## Ra2MgPuO6 (Fm-3m)
r2SCAN meta-GGA results
effective mass of electrons: 35.00 m_0

## K2NbCl4F2 (C2/m)
r²SCAN+rVV10 results
effective mass of electrons: 12.00 m_0

## monoclinic C11H20N2O2 (Pc, No. 7)
r²SCAN+rVV10 results
effective mass of electrons: 7.80 m_0

## TlTbIn2Cl6 (R3)
r²SCAN+rVV10 results
effective mass of electrons: 1.10 m_0

## cubic NiSi64 (P-43m, No. 215)
r2SCAN meta-GGA results
effective mass of electrons: 0.38 m_0

## tetragonal GdCeO2Te (I4mm, No. 107)
r2SCAN meta-GGA results
effective mass of electrons: 3.70 m_0

## triclinic Zr3Gd4O12 (P-1, No. 2)
r2SCAN meta-GGA results
effective mass of electrons: 8.00 m_0

## monoclinic BrF4·2HF (Pc, No. 7)
r²SCAN+rVV10 results
effective mass of electrons: 20.00 m_0

## monoclinic CuCa5O6 (C2/m, No. 12)
r2SCAN meta-GGA results
effective mass of electrons: 44.00 m_0

## monoclinic C14H20N2O2 (P2_1/c, No. 14)
r²SCAN+rVV10 results
effective mass of electrons: 7.60 m_0

## orthorhombic NpMgBa2S5 (Cmc2_1, No. 36)
r²SCAN+rVV10 results
effective mass of electrons: 9.60 m_0

## Rb2Np3HfO12 (R-3m)
r2SCAN meta-GGA results
effective mass of electrons: 3.20 m_0